{"compound": "C3 Hf2 Nb1", "space_group": "Pnma", "method": "DFT-r2SCAN", "interband contribution to ε_2 at 3 eV": 12, "interband contribution to ε_2 at 5 eV": 10}